First-principles data

According to RPBE//rev-vdW-DF2, an adlayer of chd on Ru(10-15) (1.35 nm² cell, chd: 1,3-cyclohexadiene) (remark: not checked against measurements; at best metastable in rev-vdW-DF2) has a mean adsorption energy per adsorbate at 2.2 per nm² (negative values mean binding) of -0.94 eV.